Computed values

We ran GGA-PBEsol on Cd<sub>2</sub>PbRb<sub>2</sub>Se<sub>4</sub> [C2/m] (under 4 GPa pressure) and found that its photon energy at which the absorption coefficient reaches 10 μm⁻¹ is 2.490 eV, its optical reflectance for 589 nm light is 29.61 %, its index of refraction at 589 nm is 3.372, its optical extinction coefficient at a wavelength of 589 nm is 0.220, its index of refraction at 193 nm is 1.507 and its optical extinction coefficient at a wavelength of 193 nm is 2.049.